At the DFT (r2SCAN) level, Ca6N3HBr2 (P-3m1) shows an electron effective mass in the ab plane of 1.0 m0 and a conduction-band effective mass along c of 2.3 m0.
According to DFT (r2SCAN), Cu2InGaS4 (I-42m) has an electron effective mass in the ab plane of 0.15 m0 and a conduction-band effective mass along c of 0.16 m0.
According to DFT (r2SCAN), palmierite-type Sr3V2O8 has an electron effective mass in the ab plane of 2.7 m0 and a conduction-band effective mass along c of 2.5 m0.
At the r2SCAN+U level, CoW3(PO4)6 (R3) shows an electron effective mass in the ab plane of 3.5 m0 and a conduction-band effective mass along c of 3.2 m0.